Formula & Space group & Case & Theory & Shortest O–O distance [Å] \\
\hline
Sc4In2Al2ON7 & Cm, no. 8 & small pair separation & r2SCAN & 2.711 \\
Pd8ON15 & P1, no. 1 & intermediate defect pair & r2SCAN & 3.085 \\